Simulation summary

Crystal  Symmetry  System  Theory  Remark  Result
RbMgSbCl₆  P312  -  AM05  -  theoretical bandgap energy 3.42 eV
ZrSnO4  C2/m  -  optPBE-vdW  -  energy relative to the composition-weighted average of SnO₂ and ZrO₂ in their C2/m forms -16.33 meV per atom
Pb₃CdSe₄  C2/m  (010)-plane biaxial strain: -1.5%  DFT-HSE06  -  theoretical lowest direct band-gap energy E_dir 1.347 eV
RbLi₂ScSb₂  P-3m1  -  DFT (LDA)  -  c13 16.28 GPa; c33 51.88 GPa; c44 21.07 GPa; Poisson's ratio (Voigt–Reuss–Hill average) 0.220; polycrystalline longitudinal sound velocity 4.022 km s⁻¹; polycrystalline shear wave velocity 2.409 km s⁻¹
Y₃PdAg₂  P4/mmm  under an applied pressure of 1.5 GPa  r2SCAN-L  -  electronic DOS in a window of about ±0.2 eV centered on the Fermi energy 0.716 states/eV per atom
TaRuNiCu  Pmmm  -  DFT-PBEsol  -  intrinsic resistivity at 300 K 12.9 micro-ohm cm
Cs4ZnAsP  R3m  -  DFT-HSE06  -  theoretical bandgap energy 1.32 eV
La₂AgCu  Amm2  -  DFT-PBEsol  without LO-TO splitting  ω_max(Γ) 143 cm^-1